DFT results

Q: What does PBE give for Ca₂O₆SnTi (P4/mmm) (remark: doubtful)?
A: The electron effective mass is 0.66 mₑ.

Q: What does PBEsol give for GaNbO₆Pb₂ (P4/mmm) (+1% equibiaxial strain in (100)) (remark: doubtful)?
A: The electron effective mass is 0.41 mₑ.

Task: estimate the PBEsol result for BaO₆SrZr₂ (Amm2) (+3.6% biaxial strain in (001), no Poisson relaxation) (remark: doubtful).
Answer: electron effective mass 0.61 mₑ

Task: estimate the PBE result for Ag₂Cs₃KSb₂ (Pm).
Answer: electron effective mass 0.27 mₑ